zinc-blende GaAs (F-43m), V on Ga's site, neutral, 2 unpaired electrons; PBEsol (partly with r²SCAN force constants) + T-matrix and Boltzmann transport (remark: the same calculation in r2SCAN missed its lab check; leaves out scattering by the defect's spin or reorientation; from a small supercell, whose images affect the defect strongly); defect density required to reduce the lattice thermal conductivity by 10% at 300 K 2.9e+19 cm⁻³; defect density required to reduce the lattice thermal conductivity by 50% at 300 K 5.1e+20 cm⁻³
GaInZnO4 (No. 160), erbium dopant on an indium site, charge-neutral defect, ordered configuration, averaged over crystal directions; PBEsol (partly with r²SCAN force constants) + T-matrix and Boltzmann transport (remark: the same calculation in r2SCAN missed its lab check; the real, disordered material conducts heat much less well); defect density required to reduce the lattice thermal conductivity by 10% at 300 K 1.1e+20 cm⁻³